Relaxed structures from a DFT study of these cases:
- Co in place of one Ru atom in the top plane of the Ru(10-11) surface
- Co in place of one Ru atom 0.3 Å below the Ru(10-11) surface
- Co in place of one Ru atom 2.3 Å below the Ru(10-11) surface
- Co in place of one Ru atom 4.4 Å below the Ru(10-11) surface

They can include metastable forms, forms that only their symmetry keeps from distorting, and reference structures, such as a clean host or a free molecule. Many lattices were held, and may come from another functional. Learned potentials proposed many of the starting structures, and made any amorphous part.

A slab (1 Co and 59 Ru atoms, net moment 0.9 μB), relaxed in rev-vdW-DF2 with the first 20 atoms held:
60
Lattice="8.3445 0 0 -2.6488 7.9129 0 0 0 24.1" pbc="T T F"
Ru 7.756 1.501 5.5
Ru 5.557 3.083 5.5
Ru 3.358 4.666 5.5
Ru 1.16 6.248 5.5
Ru -1.039 7.831 5.5
Ru 4.023 0.952 5.843
Ru 1.825 2.535 5.843
Ru -0.374 4.117 5.843
Ru 5.772 5.7 5.843
Ru 3.573 7.283 5.843
Ru 5.997 1.376 7.556
Ru 3.798 2.958 7.556
Ru 1.6 4.541 7.556
Ru -0.599 6.123 7.556
Ru 5.547 7.706 7.556
Ru 2.264 0.827 7.899
Ru 0.066 2.41 7.899
Ru 6.212 3.992 7.899
Ru 4.013 5.575 7.899
Ru 1.814 7.158 7.899
Ru 4.239 1.25 9.619
Ru 2.039 2.832 9.615
Ru -0.16 4.417 9.619
Ru 5.986 5.997 9.618
Ru 3.787 7.58 9.618
Ru 0.507 0.704 9.961
Ru 6.652 2.286 9.961
Ru 4.453 3.868 9.96
Ru 2.254 5.45 9.96
Ru 0.056 7.033 9.961
Ru 2.479 1.124 11.661
Ru 0.279 2.707 11.661
Ru 6.426 4.291 11.668
Ru 4.227 5.872 11.666
Ru 2.029 7.455 11.668
Ru 7.093 0.58 12.012
Ru 4.889 2.16 12.017
Ru 2.695 3.744 12.013
Ru 0.497 5.322 12.017
Ru -1.701 6.91 12.012
Ru 0.71 0.985 13.744
Ru 6.864 2.575 13.751
Ru 4.662 4.159 13.763
Ru 2.465 5.741 13.763
Ru 0.264 7.326 13.751
Ru 5.327 0.438 14.089
Ru 3.123 2.023 14.072
Ru 0.928 3.603 14.072
Ru -1.275 5.19 14.089
Ru 4.871 6.767 14.083
Ru 7.351 0.9 15.739
Ru 5.117 2.471 15.738
Ru 2.913 4.046 15.745
Ru 0.72 5.636 15.738
Ru -1.479 7.256 15.739
Co 1.369 1.901 15.944
Ru 3.546 0.331 16.026
Ru -0.811 3.467 16.027
Ru 5.324 5.063 16.032
Ru 3.112 6.655 16.031

A slab (1 Co and 59 Ru atoms, net moment 0.9 μB), relaxed in rev-vdW-DF2 with the first 20 atoms held:
60
Lattice="8.3445 0 0 -2.6488 7.9129 0 0 0 24.1" pbc="T T F"
Ru 7.756 1.501 5.5
Ru 5.557 3.083 5.5
Ru 3.358 4.666 5.5
Ru 1.16 6.248 5.5
Ru -1.039 7.831 5.5
Ru 4.023 0.952 5.843
Ru 1.825 2.535 5.843
Ru -0.374 4.117 5.843
Ru 5.772 5.7 5.843
Ru 3.573 7.283 5.843
Ru 5.997 1.376 7.556
Ru 3.798 2.958 7.556
Ru 1.6 4.541 7.556
Ru -0.599 6.123 7.556
Ru 5.547 7.706 7.556
Ru 2.264 0.827 7.899
Ru 0.066 2.41 7.899
Ru 6.212 3.992 7.899
Ru 4.013 5.575 7.899
Ru 1.814 7.158 7.899
Ru 4.238 1.251 9.619
Ru 2.039 2.833 9.62
Ru -0.159 4.415 9.619
Ru 5.987 5.997 9.616
Ru 3.786 7.581 9.616
Ru 0.507 0.705 9.962
Ru 6.651 2.287 9.962
Ru 4.452 3.867 9.959
Ru 2.253 5.449 9.96
Ru 0.058 7.033 9.962
Ru 2.481 1.125 11.667
Ru 0.28 2.709 11.667
Ru 6.422 4.289 11.671
Ru 4.229 5.874 11.659
Ru 2.029 7.451 11.671
Ru 7.094 0.581 12.014
Ru 4.896 2.157 12.015
Ru 2.695 3.744 12.008
Ru 0.492 5.327 12.015
Ru -1.7 6.911 12.014
Ru 4.655 4.167 13.742
Ru 2.474 5.737 13.742
Ru 0.717 0.995 13.765
Ru 6.859 2.576 13.763
Ru 0.266 7.322 13.762
Ru 5.324 0.439 14.087
Ru 3.116 2.029 14.085
Ru 0.935 3.599 14.085
Ru -1.274 5.188 14.087
Ru 4.878 6.777 14.067
Co 2.923 4.061 15.637
Ru 7.315 0.899 15.746
Ru 5.1 2.503 15.737
Ru 0.756 5.63 15.737
Ru -1.469 7.222 15.746
Ru 3.575 0.314 16.032
Ru 1.379 1.915 16.023
Ru -0.837 3.489 16.032
Ru 5.269 5.073 16.024
Ru 3.138 6.607 16.024

A slab (1 Co and 59 Ru atoms), relaxed in rev-vdW-DF2 with the first 20 atoms held:
60
Lattice="8.3445 0 0 -2.6488 7.9129 0 0 0 24.1" pbc="T T F"
Ru 7.756 1.501 5.5
Ru 5.557 3.083 5.5
Ru 3.358 4.666 5.5
Ru 1.16 6.248 5.5
Ru -1.039 7.831 5.5
Ru 4.023 0.952 5.843
Ru 1.825 2.535 5.843
Ru -0.374 4.117 5.843
Ru 5.772 5.7 5.843
Ru 3.573 7.283 5.843
Ru 5.997 1.376 7.556
Ru 3.798 2.958 7.556
Ru 1.6 4.541 7.556
Ru -0.599 6.123 7.556
Ru 5.547 7.706 7.556
Ru 2.264 0.827 7.899
Ru 0.066 2.41 7.899
Ru 6.212 3.992 7.899
Ru 4.013 5.575 7.899
Ru 1.814 7.158 7.899
Ru 4.231 1.25 9.623
Ru 2.04 2.834 9.615
Ru -0.157 4.409 9.623
Ru 5.987 6 9.62
Ru 3.79 7.582 9.62
Ru 0.508 0.705 9.957
Ru 6.648 2.287 9.962
Ru 4.453 3.868 9.958
Ru 2.255 5.451 9.958
Ru 0.059 7.03 9.962
Ru 2.472 1.122 11.672
Ru 0.279 2.7 11.672
Ru 6.425 4.294 11.657
Ru 4.226 5.87 11.659
Ru 2.033 7.456 11.657
Ru 7.111 0.572 12.019
Ru 4.896 2.16 12.006
Ru 2.693 3.741 12.012
Ru 0.495 5.328 12.006
Ru -1.714 6.924 12.019
Co 0.712 0.989 13.742
Ru 6.86 2.564 13.739
Ru 0.255 7.319 13.74
Ru 4.667 4.148 13.754
Ru 2.453 5.743 13.754
Ru 4.874 6.77 14.048
Ru 5.318 0.432 14.062
Ru 3.099 2.013 14.076
Ru 0.926 3.576 14.076
Ru -1.277 5.179 14.062
Ru 7.343 0.883 15.69
Ru 5.108 2.461 15.725
Ru 2.921 4.057 15.735
Ru 0.713 5.624 15.725
Ru -1.493 7.243 15.69
Ru 3.563 0.302 16.015
Ru 1.352 1.877 15.975
Ru -0.843 3.474 16.015
Ru 5.322 5.065 16.026
Ru 3.115 6.653 16.026

A slab (1 Co and 59 Ru atoms), relaxed in rev-vdW-DF2 with the first 20 atoms held:
60
Lattice="8.3445 0 0 -2.6488 7.9129 0 0 0 24.1" pbc="T T F"
Ru 7.756 1.501 5.5
Ru 5.557 3.083 5.5
Ru 3.358 4.666 5.5
Ru 1.16 6.248 5.5
Ru -1.039 7.831 5.5
Ru 4.023 0.952 5.843
Ru 1.825 2.535 5.843
Ru -0.374 4.117 5.843
Ru 5.772 5.7 5.843
Ru 3.573 7.283 5.843
Ru 5.997 1.376 7.556
Ru 3.798 2.958 7.556
Ru 1.6 4.541 7.556
Ru -0.599 6.123 7.556
Ru 5.547 7.706 7.556
Ru 2.264 0.827 7.899
Ru 0.066 2.41 7.899
Ru 6.212 3.992 7.899
Ru 4.013 5.575 7.899
Ru 1.814 7.158 7.899
Ru 4.241 1.251 9.609
Ru 2.028 2.831 9.623
Ru -0.158 4.404 9.623
Ru 5.986 6.001 9.609
Ru 3.787 7.58 9.611
Ru 0.493 0.717 9.969
Ru 6.668 2.277 9.969
Ru 4.455 3.868 9.954
Ru 2.253 5.448 9.957
Ru 0.055 7.035 9.954
Co 0.279 2.707 11.647
Ru 2.463 1.132 11.654
Ru 6.436 4.277 11.654
Ru 4.231 5.863 11.658
Ru 2.016 7.456 11.658
Ru 7.097 0.587 11.987
Ru 4.889 2.158 11.999
Ru 2.672 3.739 12.003
Ru 0.498 5.303 12.002
Ru -1.705 6.905 11.999
Ru 0.712 1 13.726
Ru 6.866 2.576 13.728
Ru 4.657 4.156 13.738
Ru 2.461 5.739 13.737
Ru 0.264 7.318 13.738
Ru 0.926 3.606 14.034
Ru 5.323 0.435 14.065
Ru 3.121 2.016 14.059
Ru -1.278 5.183 14.058
Ru 4.869 6.769 14.065
Ru 7.315 0.89 15.717
Ru 5.128 2.474 15.71
Ru 2.912 4.052 15.718
Ru 0.718 5.631 15.718
Ru -1.481 7.231 15.71
Ru 3.565 0.318 16.011
Ru 1.361 1.901 16.007
Ru -0.828 3.477 16.008
Ru 5.315 5.065 16.011
Ru 3.112 6.643 16.017
